Calculated properties

formula; space group; case; functional; result
In5GaN6; Cm; -; PBE; mean distance from the N site to its 4 nearest neighbours 2.152 Å
intermetallic FeCoPtNi; No. 47; -2% equibiaxial strain in (001); PBE; volume 12.2 Å³/atom